Computed values

Calculations on N_O–H_i in baddeleyite-type HfO2 (charge -1, spin 1/2, on the O site with 3 Hf at a mean 2.08 Å, about C1 symmetry, nucleus: Hf with 7 O at 2.02 to 2.26 Å, 3.31 Å from the atom with the most spin) with DD-PBE0 on HSE06 geometries (remark: hardly checked against measurements for such a metal; this charge is never the stable one; the orbital term is left out, and may be large; the isotropic part lacks core polarization) yield an isotropic ¹⁷⁷Hf hyperfine coupling a of -6.71 MHz and an axial ¹⁷⁷Hf hyperfine coupling b (A∥ = a + 2b) of 2.16 MHz.